DFT results

Compound, Symmetry, Case, Method, Remark, Result
Ca4La4IrPd31Al8, Pmmm, -, r²SCAN, the magnetic order is undecided, magnetic moment 0.00 μB per atom
ordered Ge0.6875Si0.3125O2, P-4, -, HSE, -, calculated band gap 6.25 eV
cadmium scandium selenide (CdSc2Se4), Fd-3m, -, r²SCAN, -, formation energy -1.63 eV per atom
NiGeSe(100) surface, Pca21, spin-paired calculation, r²SCAN, -, work function 4.87 eV
Nd8V7SiO32, Pmm2, -, HSE, 4f levels left out, calculated band gap 1.02 eV
antiperovskite Mg3BiN(110) surface, -, -, r²SCAN, -, surface energy 0.99 J/m²
ZrZn3Al2, P4/mmm, -, r²SCAN, -, formation energy -0.31 eV per atom
Hf6C2N5, C2/m, -, r²SCAN, -, volume 11.7 Å³ per atom